First-principles data

| formula | symmetry | case | functional | remark | result |
|---|---|---|---|---|---|
| Au5In2Sn2 | P-3m1 | at 0.5 GPa | DFT-PBEsol | doubtful | electronic density of states near the Fermi level (within about 0.2 eV) 0.335 states/eV per atom |
| Ca2Ga2O5 | Ima2 | +2.4% uniaxial strain along [010], other dimensions held | DFT-r2SCAN | - | mean NN distance 1.996 angstrom; shortest Ga nearest-neighbour distance 1.835 angstrom; d_max from Ga to its first coordination shell 2.109 angstrom |
| Pd5Cu3 | P4/mmm | - | MACE-MPA-0 (machine-learned potential) | - | GH 44.82 GPa; modulus of elasticity (Hill average) 121.5 GPa; elastic stiffness constant C11 201.7 GPa; elastic stiffness constant C12 82.96 GPa; elastic stiffness constant C13 133.8 GPa; elastic stiffness constant C33 153.3 GPa |
| ordered Ge2.5Si1.5C3 | Cm | +1% isotropic strain within the (001) plane | DFT-r2SCAN | - | cell volume per atom 13.0 Å³/atom |
| Hf3ZrC2Te2 | P3m1 | - | DFT-r2SCAN | - | lattice constant a 3.531 angstrom; unit cell dimension c 13.13 angstrom; calculated density 10.61 g/cc; mean NN distance 2.488 angstrom |
| Cu4ZnCdSn2S8 | C2 | - | DFT-HSE06 | - | lattice constant a 7.772 angstrom; lattice parameter b 11.04 angstrom; unit cell dimension c 7.783 angstrom; calculated density 4.603 g/cc; mean NN distance 2.357 angstrom; cell angle beta (conventional cell) 90.01 ° |
| HfVS2Se2 | P-3m1 | - | rVV10 | - | cell volume per atom 22.0 Å³/atom |
| Ru2NiCuAl6 | Amm2 | - | PET-OMat-S (machine-learned potential) | - | cell volume per atom 13.6 Å³/atom |
| WReSeS3 | - | sheet, -1% uniaxial strain along a shortest lattice vector | DFT-r2SCAN | - | lattice constant a 3.151 angstrom; lattice parameter b 5.639 angstrom; mean NN distance 2.409 angstrom; out-of-plane distance between the outermost atoms 3.276 angstrom; shortest Re nearest-neighbour distance 2.370 angstrom; d_max from Re to its first coordination shell 2.536 angstrom |
| Mg2La3YO8 | Amm2 | - | TASK | - | median ħω of optical transitions 9.801 eV |
| LaYCu2O4 | P-3m1 | - | HSE06+BSE | doubtful | lowest direct exciton binding energy 0.949 eV; first bright exciton energy EX 3.295 eV; index of refraction at 589 nm (excitons included) 2.345 |
| ordered Al0.5Ga0.5Te | Cm | - | DFT (LDA) | doubtful: it includes the strain energy of another functional's geometry | ΔEf -0.32 eV per atom |
| TiIn2AlO6 | R3 | -2% isotropic strain within the (0001) plane | DFT-r2SCAN | - | lattice constant a 5.149 angstrom; unit cell dimension c 14.03 angstrom; calculated density 6.193 g/cc; mean NN distance 1.960 angstrom; shortest In nearest-neighbour distance 2.100 angstrom; d_max from In to its first coordination shell 2.295 angstrom |
| Mg4NiPtS8 | C2/m | -1.6% [100] uniaxial strain | PBEsol+DMFT | - | largest long-lived d-shell local moment in the paramagnetic state 0.154 μB; largest instantaneous d-shell magnetic moment 1.134 μB; QP mass enhancement 1.096 |
| Ru3Co2Ag5 | R-3m | - | DFT-r2SCAN | - | net magnetic moment μ 0.93 Bohr magnetons per atom |
| Sr3SnSe | Pm-3m | - | optB86b-vdW | - | GH 19.16 GPa; modulus of elasticity (Hill average) 47.45 GPa; elastic stiffness constant C11 82.47 GPa; elastic stiffness constant C12 4.11 GPa; elastic stiffness constant C44 11.34 GPa; Poisson's ratio (Voigt–Reuss–Hill average) 0.238 |